First-principles data

We ran r²SCAN on an Ag_Ni center in hexagonal Pb3NiY5 in P6_3/mcm (1 in 4) and found that its lattice constant a is 9.146 Å, its lattice constant c is 6.753 Å, its mean distance from the doped site to its 6 nearest neighbours is 2.945 Å and its change in volume per atom is 0.825 %. We ran MVS on monoclinic ZrMgK2SeS3 in Pm and found that its electron effective mass is 0.68 m_e. We ran r²SCAN+SOC on the (100) surface of LaGa3Al in I4mm (6.7 Å film) (remark: doubtful) and found that its density of states within about 0.2 eV of the Fermi level is 0.405 states/eV per atom. When the (101) surface plane of tetragonal Al5CuCo4 in P4/mmm (11.1 Å film) is calculated with HSE12s, the density of states within about 0.2 eV of the Fermi level is 0.211 states/eV per atom, the spin polarisation near the Fermi level is -25.78 % and the largest spin moment on one atom is 2.053 μB.